DFT results

Q: What does GGA-PBEsol give for HfGeSi₄N₈ in Pm, no. 6 (remark: doubtful: the cell and its end members may not have kept one structure)?
A: The energy of mixing from GeSi2N4 and HfSi2N4 in the P21/m structure is 32.80 meV/atom.